Task: estimate the ωB97M-V//ωB97X-D3(BJ) result for gaseous Zn(NHMe) (name: (methylamido)zinc) (remark: spin-contaminated).
Answer: Zn 4s share of the orbital emptied by vertical ionization 69 %, N 2p share of the orbital emptied by vertical ionization 12 %, N 2s share of the orbital emptied by vertical ionization 4 %, share of the orbital emptied by vertical ionization that lies outside the free atoms' occupied shells 12 % and root-mean-square radius of the orbital emptied by vertical ionization 1.7 Å

Task: estimate the RPBE//rev-vdW-DF2 result for the reaction CHOH* → COH* + H* on Mo(110) (remark: not checked against measurements).
Answer: reaction energy (each species adsorbed separately) -0.87 eV

Q: What does DLPNO-CCSD(T)/CBS//B3LYP-D4 plus ωB97M-V/SMD solvation give for the aqueous cleavage of the P-O bond of PH(O)(OCH2CH3)-OCH2CH3 by acid hydrolysis with H3O⁺ (3 further explicit waters, etchant at 1 mol/L, an alternative to the lowest path found, direct path with no adduct) (remark: this method missed its lab check; a structure keeps a stray imaginary mode; probably too high, as the hydronium must stay beside the bond)?
A: The Gibbs energy barrier at 25 °C (largest rise from the reactants or any minimum reached first) is 134.4 kJ/mol.

Task: estimate the r2SCAN + Boltzmann transport with a constant mean free path result for Au (at the r2SCAN equilibrium geometry) (remark: not checked against measurements).
Answer: transverse orbital magnetoresistance Δρ/ρ (averaged over three axes, with field times mean free path at 100 T nm) 0.042 %, transverse orbital magnetoresistance Δρ/ρ (averaged over three axes, with field times mean free path at 1000 T nm) 2.5 %, longitudinal orbital magnetoresistance Δρ/ρ (averaged over three axes, with field times mean free path at 100 T nm) 0.082 % and longitudinal orbital magnetoresistance Δρ/ρ (averaged over three axes, with field times mean free path at 1000 T nm) 4.9 %